With r2SCAN+rVV10, we obtain for monoclinic-phase HfO$_2$ (P21/c) with 3.12% of anion sites occupied by S (variable-cell relaxation to zero stress, Hf$_{32}$O$_{62}$S$_2$ supercell) an average Born effective charge of Hf of 5.16 e, an average Born effective charge of O of -2.60 e and an average Born effective charge of S of -1.91 e.